Calculated properties

[transition-state theory on optB88-vdW//r²SCAN+rVV10 (no better than guessing on published processes)] bare W(110) vs. amorphous Si3N4 (4.3 nm⁻² NH2, 4.3 nm⁻² NH), initial uptake of tetrakis(dimethylamido)hafnium after the inhibitor hexafluoroacetylacetone (enol) (100 Pa; a layer with a one-molecule gap in each cell wherever it stays), precursor partial pressure 10 Pa (remark: r2SCAN+rVV10 missed its lab check on sticking probabilities; first steps on ideal surfaces, not a film's selectivity; one patch of a glass that a learned potential made; the slab has a lower form; this approach missed its lab check on selectivity; uptake on Si3N4 may be too low; uptake on W(110) may be too high): log10 of the uptake rate ratio of W(110) to Si3N4 at 150 °C = -0.3, log10 of the uptake rate ratio of W(110) to Si3N4 at 250 °C = -0.7, log10 of the uptake rate ratio of W(110) to Si3N4 at 350 °C = -1.0